Computed values

Compound	Space group	Theory	Remark	ΔH$_{mix}$ relative to Sc$_2$BiS (R$\bar{3}$m) and Sc$_2$SbS (R$\bar{3}$m) [meV per atom]
Sc$_6$Bi$_2$SbS$_3$	C2/m, No. 12	LDA	doubtful: it includes the strain energy of another functional's geometry	2.134